First-principles data

F-terminated amorphous HfO2 (6.7 F nm⁻²), F atom (bonded to C, and to Hf of the surface) of intact adsorbed CHF3, surface coverage 0.84 nm⁻² by r²SCAN+rVV10 (remark: one small patch, and a learned potential made the glass; the surface is metastable, as it has a lower form) → bond length F-C 1.38 Å, bond length F-Hf (to the surface) 2.52 Å, height above the adsorbate-free surface's top heavy atom -1.4 Å
clean (100)-oriented MgO surface, F atom (in C5HF6O2; bonded to C; one of 6 alike) of reacted hexafluoroacetylacetone (enol) (split into C5HF6O2 (on Mg) and H (on O)), surface coverage 0.71 nm⁻² by r²SCAN+rVV10 (remark: other products may be lower) → bond length F-C 1.36 Å, height above the adsorbate-free surface's top heavy atom 2.5 Å
bare β-Si3N4(0001), F atom (bonded to C, and to Si of the surface) of intact adsorbed CHF3, coverage 0.67 per nm² by r²SCAN+rVV10 (remark: the surface is metastable, as it has a lower form; at best metastable, as a reacted form is lower) → bond length F-C 1.57 Å, bond length F-Si (to the surface) 1.80 Å, height above the adsorbate-free surface's top heavy atom 1.2 Å